DFT results

With r2SCAN meta-GGA, we obtain for rhombohedral Ag3Ba (R-3m) a mean Bader basin volume (Ba) of 30.5 Å³ and a mean Bader basin volume (Ag) of 26.3 Å³.

Calculations on orthorhombic PdNi5 (Cmmm) with r2SCAN meta-GGA yield a field gradient Vzz (Pd) of -0.40 ×10²¹ V/m², a field gradient's asymmetry (Pd) of 0.24, a quadrupole coupling size (Pd) of 6.36 MHz and a highest NQR line (Pd) of 1.89 MHz.

Calculations on hexagonal Zn3PtY3Ge2 (P-62m) with r2SCAN meta-GGA yield a mean interband ε2 from 800 to 2500 nm of 24.

With r2SCAN+rVV10, we obtain for monoclinic AcYLi2Te4 (P2/m) an electrons per atom (filled shells, Y 4d) of 1.8, an electrons per atom (filled shells, Ac 6d) of 2.0, an electrons per atom (filled shells, Ac 5f) of 0.5, a band centre from the valence band top (filled shells, Ac 5f) of -2.40 eV, an electrons per atom (filled shells, Te 5s) of 1.7 and a band centre from the valence band top (filled shells, Te 5s) of -10.14 eV.